Computed values

Formula  Space group  System  Method  Remark  Result
reactant complex of the gas-phase protolysis TiCpCl3 + N2H4 → Ti(NH2NH)Cl3 + CpH  -  singlet  ωB97X-D3(BJ)  -  r_Ti–C (bond cleaved in the reaction) 2.31 angstrom; titanium-carbon bond order from Mayer analysis for the bond that the reaction breaks 2.25; r_H–N (bond cleaved in the reaction) 1.01 angstrom; hydrogen-nitrogen bond order from Mayer analysis for the bond that the reaction breaks 0.94; distance between the Ti and N atoms that become bonded in the reaction 2.27 angstrom; Mayer bond order for the titanium–nitrogen bond established in the course of the reaction 0.49
germanium  -  nearest-neighbor C_Ge–N_Ge pair, net spin 1 μB at charge -2 and 0 μB at charge -3  HISS  it has rearranged away from the named sites; one charge is never the lowest (negative U); such values missed their lab check  vertical emission energy for radiative electron capture at charge state -2 0.09 eV; vertical excitation energy from the defect level to the CBM, initial charge state -3 0.36 eV; photon energy of vertical emission on hole capture at charge -3, if radiative 0.70 eV; vertical excitation energy from the VBM to the defect level, initial charge state -2 0.97 eV
acac* → CH3C(O)CHC(CH2)O* + H* step on the Al/Ru-terminated (110) facet of RuAl  -  acac: acetylacetonate  harmonic transition-state theory on RPBE//rev-vdW-DF2  -  200 °C forward rate constant, log10(k/s⁻¹) 7.1; 300 °C forward rate constant, log10(k/s⁻¹) 8.1; 400 °C forward rate constant, log10(k/s⁻¹) 8.8; log10 of the reverse reaction rate per site in s⁻¹ at unit coverages and 300 °C 7.1
first transition state in the aqueous cleavage of the Si-F bond of Si(OH)3-F by acid hydrolysis with H3O⁺  -  2 further explicit waters, etchant at 1 mol/L, associative path; at this point: Si-O forms  B3LYP-D4/C-PCM  -  silicon–fluorine separation along the bond to the leaving group 1.641 angstrom; imaginary frequency magnitude 95 cm⁻¹; forming Si–O bond distance 2.212 angstrom; bond angle between the attacking and departing groups 180 deg
amorphous In-Ga-Zn-O (In:Ga:Zn = 1:2:1)  -  Ga atom (with a share of the trapped electrons; neighbours O at 1.85, 1.90 and 1.93 Å; nearest metal Ga at 2.48 Å; 1.8 Å from the defect) at an O vacancy (charge 0; the missing O was bonded to 1 In and 2 Ga; nearest metals Ga at 1.5 Å, Ga at 1.8 Å, In at 2.9 Å, In at 2.9 Å and Zn at 3.2 Å)  r²SCAN  a learned potential made the glass  additional s electron count in the atom's sphere compared with its defect-free value 0.07
diamond (carbon)  -  Nb_C, charge -1, spin 1, about Td symmetry, nucleus: C with 4 C at 1.54 to 1.56 Å, 2.96 Å from the atom with the most spin, mean of 12 alike  PBEsol on HSE06 geometries  -  isotropic ¹³C hyperfine coupling constant 2.06 MHz; anisotropic ¹³C HFC A_aniso (A∥ = A_iso + 2A_aniso) 0.54 MHz; net unpaired spin inside the atomic Voronoi polyhedron 0.009 electrons
a-HfO2 terminated by OH at an areal density of 6.7 nm⁻²  -  band of the O-H stretch of OH bonded to Hf and Mo (one mode per cell) at the reacting site after the step O-H* + MoO2Cl2 → O-MoO2Cl* + HCl, 1.2 nm² cell  GGA-PBEsol  such values missed their lab check in r2SCAN+rVV10; one small patch, and a learned potential made the glass; the product may have lower forms  ω_harm 3588 cm⁻¹
interstitial O near the interfaces of the Si(001)/SiO2/ZrO2 stack  -  0.2 Å into the amorphous SiO2 from interface 3, the second interface of SiO2 with ZrO2, bonded to 1 O + 2 Zr at charge 0, bonded to 2 Zr at charge -2, Fermi level at the VBM of Si, against O2 molecules  HISS  one site in one model; the defect moves or rebonds away from this site; not converged with the cell's size; its depth differs with its charge; not checked against measurements  formation energy (q = -1) 0.96 eV; formation energy (q = -2) -0.37 eV
wurtzite ZnO  P63mc  Ag on Zn's site next to interstitial Zn, in its lowest form at each charge  DD-r²SCAN  not checked against measurements  charge-state +1 relaxation volume, Fermi level pinned to the valence band edge 18.2 Å^3; relaxation volume at charge +1, Fermi level at the bottom of the conduction band 20.7 Å^3; linear strain dependence of the formation energy under in-plane biaxial tension on (001), defect charge +1, Fermi level pinned at the valence band edge -152 meV/%; strain sensitivity of the defect formation energy under [100] uniaxial tensile stress, signed minimum over orientations (q = +1, Fermi level at VBM) -43 meV/%; max. dE_f/dε over orientations (uniaxial stress ∥ [100], tensile ε > 0, q = +1, EF = E_VBM) -38 meV/%
alpha-quartz silica  -  Re_Si, charge 0, spin 1/2, about C2 symmetry, nucleus: O with 2 Si at 1.61 Å, 4.25 Å from the atom with the most spin, mean of 2 alike  HSE  -  ¹⁷O A_iso -0.61 MHz; ¹⁷O dipolar hyperfine coupling T (A∥ = a_iso + 2T) -0.22 MHz; ¹⁷O quadrupole coupling constant -5.50 MHz; nuclear quadrupole coupling asymmetry η 0.20; net unpaired spin inside the atomic Voronoi polyhedron 0.001 electrons
SiO2 on Si(001) (model 3)  -  Si dangling bond (backed by three Si, a model of the Pb1 centre) near the interface, 1.0 Å into the Si from interface 1, total charge -1, reaction: Si-H → H in one of that atom's back bonds  HISS + transition-state theory with a kT/h prefactor  one path at one site in one model; a carrier stays in the bands, so the reacting atoms have another charge; the same calculation in HSE06 missed its lab check  decadic logarithm of the forward rate constant in 1/s, corrected for zero-point energy, at 125 °C -13.6; decadic logarithm of the forward rate constant in 1/s, corrected for zero-point energy, at 400 °C -2.5
gallium arsenide  -  nearest-neighbor Te_As–Va_As pair, net spin 0 μB at charge +2 and 1 μB at charge +1  DD-r²SCAN  one charge is never the lowest (negative U); such values missed their lab check  reorganization energy in charge state +2, from the optimized geometry of charge state +1 0.45 eV; reorganization energy in charge state +1, from the optimized geometry of charge state +2 0.48 eV
palladium silicide  P-62m  titanium diffusing by the vacancy mechanism, on Pd's site, paired with a vacancy of Pd  RPBE on r²SCAN geometries  not checked against measurements  impurity–vacancy binding energy (positive if attractive) 0.06 eV
α-In2Se3-type monolayer of AlGaSeTe2 with Te-Al-Se-Ga-Te stacking from the bottom  -  the polar form is the one with its fourfold metal below, in a form with one fourfold metal, as in the polar form, but sheared, on its own relaxed lattice  r²SCAN  not checked against measurements; the gap closes away from the polar form, so it's sensitive to the k-mesh; the polar form is unstable  E − E_polar -24.21 meV per 5-atom cell
surface reaction HCOOH(ads) → CHOH(ads) + O(ads) on Cp-covered Mo(321) (2.4 Cp nm⁻²)  -  1.67 nm² cell  RPBE//rev-vdW-DF2  the layer has a lower arrangement that the search missed  intrinsic activation energy of the surface step, from the adsorbed reactant 0.22 eV; reverse reaction barrier with respect to separately adsorbed products 1.30 eV
rutile tin dioxide  -  Sc_Sn, in its lowest form at each charge  HSE  the supercell may bias an open shell's anisotropy; not checked against measurements  Fermi level above EV at which the stable charge state changes between 0 and -1, for a hydrostatic volume change of -1.5% 0.566 eV; Fermi level above EV at which the stable charge state changes between 0 and -1, for a hydrostatic volume change of +1.5% 0.594 eV; thermodynamic transition level ε(0/-1) relative to the valence band maximum under -2% biaxial strain in the (001) plane 0.569 eV; thermodynamic transition level ε(0/-1) relative to the valence band maximum under +2% biaxial strain in the (001) plane 0.605 eV; thermodynamic transition level ε(0/-1) relative to the valence band maximum, uniaxial stress along [100] giving -1% strain 0.581 eV; thermodynamic transition level ε(0/-1) relative to the valence band maximum, uniaxial stress along [100] giving +1% strain 0.584 eV